Simulation summary

## 4H-SiC (space group P63mc), Ni on Si's site, 4H polytype, charge -2, spin 1, on the hexagonal site of Si, about C3v symmetry
hybrid DFT (HSE06) results
summed spin population Σρ(C): 0.34 electrons
summed spin population Σρ(Ni): 1.55 electrons
summed spin population Σρ(Si): 0.10 electrons